Computed values

Crystal  Space group  Case  Method  Remark  Result
orthorhombic Hf0.5Zr0.5O2(100) on amorphous Al2O3  -  O atom (bonded to 3 Al at 1.81 to 1.83 Å; 2.6 Å from the defect's centre; 2.3 Å into the amorphous Al2O3 from the interface) at an O vacancy (charge +2; at the interface) in a stack  r2SCAN ΔSCF on HSE06 geometries  atoms' shifts narrowly missed their lab check; one small model of the interface; the alloy is an ordered stand-in  O 1s chemical shift relative to the same atom in the absence of the defect 0.82 eV
Ru(0001) with one hcp-bound O atom per four top-layer Ru atoms (2×2 periodicity)  -  O atom (bonded to S) of intact adsorbed MeSO3H, coverage 0.99 × 10¹⁴ cm⁻²  RPBE ΔSCF on r2SCAN+rVV10 geometries  not checked against measurements; at best metastable, as a reacted form is lower  core-level O 1s binding-energy shift (relative to O bonded to S in gaseous MeSO3H, 1.43 Å from its heavy neighbour, after adding the adsorbate-free surface's work function) -1.34 eV
HfO2/SiO2 (IL)/Si(110)  -  O atom (bonded to 4 Hf at 2.15 to 2.27 Å; 2.5 Å from the defect's centre; 1.3 Å into the amorphous HfO2 from the SiO2/HfO2 interface nearest the channel's upper face) at an O vacancy (charge 0; 1.0 Å into the amorphous SiO2 from the SiO2/HfO2 interface nearest the channel's upper face) in a stack  HSE06 ΔSCF  atoms' shifts narrowly missed their lab check; one small model of the interface; includes this model's interface dipole  O 1s XPS chemical shift from the mean line inside the amorphous SiO2 on the top face of the channel in the defect-free stack -1.10 eV
hydroxylated m-HfO2(-111) with 2.3 terminal OH, 2.3 bridging OH and 2.3 H2O per nm²  -  O atom (bonded to C, and to Hf of the surface) of intact adsorbed Mo(CO)6, coverage 0.76 × 10¹⁴ cm⁻²  PBEsol ΔSCF on r2SCAN+rVV10 geometries  not checked against measurements  core-level O 1s binding-energy shift relative to O bonded to C in gaseous hexacarbonylmolybdenum -0.56 eV
amorphous gallium zinc oxide with an atomic Ga:Zn ratio of 1:2  -  O atom (neighbours Ga at 1.84 Å (which has 4 O), Zn at 1.91 Å (4 O), Ga at 1.94 Å (5 O)), melt-quench model no. 4, without defects  r2SCAN ΔSCF  not checked against measurements; a learned potential made the glass  O 1s chemical shift in binding energy, referenced to the average of all O sites in the defect-free film -0.14 eV
ZrHfO4  Pc, No. 7  (Al_{Hf}–Sr_{Hf}) defect complex, polar orthorhombic phase, Hf and Zr in alternate (001) planes, charge -3, atom: O with 1 Al at 1.82 Å, 1 Zr at 2.00 Å and 1 Sr at 2.36 Å, 1.8 Å from the defect  PBEsol ΔSCF on r2SCAN geometries  such values missed their lab check  O 1s binding energy shift with respect to the corresponding site in the pristine bulk -0.81 eV; O 1s core-level binding energy shift relative to the average over O sites in the perfect crystal -1.04 eV
zincblende GaP  -  (Cd_{Ga}–O_{P}) defect complex, charge 0, atom: O with 3 Ga at 2.06 Å and 1 Cd at 2.59 Å, part of the defect  HSE06 ΔSCF on r2SCAN geometries  such values missed their lab check; one k-point can split like atoms by about 0.3 eV  O 1s BE shift referenced to the oxygen-on-phosphorus defect with charge +1 -0.12 eV
amorphous indium gallium oxide with an atomic In:Ga ratio of 3:1  -  O atom (of a hydroxyl; neighbours In at 2.15 Å (which has 5 O), In at 2.34 Å (6 O), In at 2.37 Å (6 O); H at 0.975 Å; 0.98 Å from the defect) at interstitial H (charge -1; as a hydroxyl; nearest metals In at 2.5 Å, In at 2.5 Å, In at 2.8 Å, In at 3.0 Å and In at 3.3 Å)  HSE06 ΔSCF on r2SCAN geometries  a learned potential made the glass; it may ionize in a larger cell; metals trap two of the electrons, and in HSE06 such forms are almost never as stable as charge +1; includes a lasting rearrangement of the glass; without the cell's charged background, about 0.2 eV higher per unit of positive charge  O 1s chemical shift in binding energy, referenced to the average of all O sites in the defect-free film 1.57 eV
a-InGaZnO (In:Ga:Zn = 3:1:2)  -  O atom (of a hydroxyl; neighbours Zn at 2.08 Å (which has 5 O), In at 2.16 Å (6 O); H at 0.976 Å; 0.98 Å from the defect) at interstitial H (charge +1; as a hydroxyl; nearest metals In at 2.4 Å, In at 2.4 Å, Ga at 2.4 Å, Zn at 2.6 Å and Zn at 3.2 Å)  HSE06 ΔSCF on r2SCAN geometries  a learned potential made the glass; without the cell's charged background, about 0.2 eV higher per unit of positive charge  O 1s chemical shift in binding energy, referenced to the average of all O sites in the defect-free film 0.98 eV
hydroxyl-terminated wurtzite ZnO(0001) with bridging OH at a surface density of 5.6 nm⁻²  -  O atom (in HO2; bonded to O, and to Zn of the surface; accepting an H bond from O) of reacted H2O2 (split into HO2 (on Zn) and H (on O)), coverage 0.92 × 10¹⁴ cm⁻²  PBEsol ΔSCF on r2SCAN+rVV10 geometries  not checked against measurements; the slab has an unscreened polarization field; other products may be lower; less sure, as electrons probably drifted into a level that the hole pulls down  O 1s core-level shift (CLS) referenced to the O with H and O as bonded neighbors in isolated gas-phase H2O2 -6.14 eV
amorphous ZrO2 on amorphous Al2O3  -  O atom (bonded to 4 Zr at 2.11 to 2.36 Å; 2.2 Å from the defect's centre; 5.9 Å into the amorphous ZrO2 from the interface) at an O vacancy (charge +1; spin moment 1 μB; 5.6 Å into the amorphous ZrO2 from the interface) in a stack  PBEsol ΔSCF on HSE06 geometries  atoms' shifts narrowly missed their lab check; one small model of the interface; the mean of any spin-split line; includes a wider rearrangement of the stack  O 1s chemical shift relative to the same atom in the absence of the defect 0.11 eV
Al2O3 on Si(001)  -  O atom (bonded to 3 Al at 1.85 to 1.96 Å; 2.8 Å from the defect's centre; 6.0 Å into the amorphous Al2O3 from the interface) at an O vacancy (charge 0; 3.8 Å into the amorphous Al2O3 from the interface) in a stack  PBEsol ΔSCF on HSE06 geometries  atoms' shifts narrowly missed their lab check; one small model of the interface; includes a wider rearrangement of the stack  O 1s chemical shift relative to the same atom in the absence of the defect 0.41 eV; initial-state component of the O 1s CLS vs. the same atom in the defect-free cell 0.79 eV; final-state contribution to the O 1s core-level shift relative to the same atom without the defect -0.38 eV